DFT results

an O vacancy near the interface of SiO2 on 4H-SiC(11-20), 3.9 Å into the amorphous SiO2 from interface 1, at a site bonded to 2 Si
functional: DFT-HSE06
remark: one site in one model
net spin moment, q = +1: 1 μB
shortest Si···Si separation across the vacancy, charge state +1: 4.40 Å
maximum on-site spin moment from Hirshfeld partitioning, on Si, charge state +1: 0.66 μB

O vacancy with 2 added H near the a-SiO2/a-InGaZnO4 interface (model 2), 0.5 Å into the amorphous InGaZnO4 from interface 2
functional: DFT-HSE06
remark: one site in one model; the passivant doesn't stay bonded at the defect
net spin moment, q = +4: 0.00 μB